Ni$_{2}$Sn (space group P6$_{3}$/mmc, no. 194), interstitial F atom by r2SCAN → binding energy of one added F atom 0.40 eV, volume that one added F atom takes up 15.1 Å³, change of the cell's net moment with one F atom added 0.15 μB